GaB3N2As2 (#156) by rev-vdW-DF2 → mean atomic volume 13.3 Å³/atom